At the r2SCAN level, Pᵢ in cobalt silicide CoSi₂ (space group Fm3̄m, cubic) (most stable site, P takes a site of Co and pushes that atom out, P next to 1 Co and 8 Si, host Co displaced off the lattice sites) shows a shortest P-Co distance of 2.12 Å, a shortest P-Si distance of 2.37 Å and a distance of P from the nearest ideal Co site (a vacated one) of 0.19 Å.